compound; case; theory; remark; result
dissociation of adsorbed SiBr3I into adsorbed SiBr2I and adsorbed Br on the Si-terminated (021) surface of C49-TiSi2 (indexed with a < c < b); -; harmonic transition-state theory on rev-vdW-DF2; "this method missed its lab check on barriers; the surface itself rearranges; a bond is so stretched that an adsorbate may be little more than its pieces"; log10 of the reverse rate coefficient in s⁻¹ per surface site at 300 °C, for unit coverages of the reacting species -2.7
the reaction AlH3Br* → AlH2Br* + H* on Mo(110); -; harmonic transition-state theory on r²SCAN+rVV10//rev-vdW-DF2; the same calculation in rev-vdW-DF2 missed its lab check on barriers; log10 of the reverse rate coefficient in s⁻¹ per surface site at 300 °C, for unit coverages of the reacting species 11.4
reaction HCOOH* → HCO* + OH* on Ru(0001) precovered with 1.3 (EtCp) per nm²; 1.59 nm² of surface per periodic cell; harmonic transition-state theory on RPBE//rev-vdW-DF2; an adsorbed state may be short-lived; log10 of the reverse rate coefficient in s⁻¹ per surface site at 300 °C, for unit coverages of the reacting species 6.6
the reaction WOCl2* → WCl2* + O* on Si-terminated tetragonal WSi2(112); -; harmonic transition-state theory on r²SCAN+rVV10//rev-vdW-DF2; "the same calculation in rev-vdW-DF2 missed its lab check on barriers; the surface itself rearranges"; log10 of the reverse rate coefficient in s⁻¹ per surface site at 300 °C, for unit coverages of the reacting species 1.0
the reaction SiCl3N(C(CH3)(NCH3))(CH3)* → Me-amd* + SiCl3* on Ni-terminated δ-Ni2Si(100) (axes b < a < c); Me-amd: N,N'-dimethylacetamidinate; harmonic transition-state theory on rev-vdW-DF2; "this method missed its lab check on barriers; DFT didn't follow the whole path; further bonds break past the saddle"; "log10 of the reverse rate coefficient in s⁻¹ per surface site at 300 °C, for unit coverages of the reacting species -0.7; log₁₀ of the surface reaction probability per collision from the gas phase at 300 °C 0.0"
SiFI* dissociation to SiI* + F* over the hexagonal MoSi2(10-11) surface with Si termination; -; harmonic transition-state theory on optB88-vdW//rev-vdW-DF2; the same calculation in rev-vdW-DF2 missed its lab check on barriers; log10 of the reverse rate coefficient in s⁻¹ per surface site at 300 °C, for unit coverages of the reacting species 7.1
Ti(CH3)Cl3* + AlI3* ⟶ Ti(CH3)Cl2* + AlClI3* step at the Al-terminated γ-TiAl (110) slab; -; harmonic transition-state theory on optB88-vdW//rev-vdW-DF2; "the same calculation in rev-vdW-DF2 missed its lab check on barriers; a bond is so stretched that an adsorbate may be little more than its pieces; the program warned about an electronic state; the path may rise further; only an estimate, as no saddle converged; a reactant or product has no intact minimum; further bonds break past the saddle"; log10 of the reverse rate coefficient in s⁻¹ per surface site at 300 °C, for unit coverages of the reacting species 5.1
dissociation of adsorbed O2 into 2 O adatoms on the Si-terminated TaSi2(10-12) surface; -; harmonic transition-state theory on rev-vdW-DF2; "this method missed its lab check on barriers; the surface itself rearranges; it probably has a faster way to split; no saddle, as the path falls straight to the products; a reactant or product has no intact minimum"; log10 of the reverse rate coefficient in s⁻¹ per surface site at 300 °C, for unit coverages of the reacting species -29.6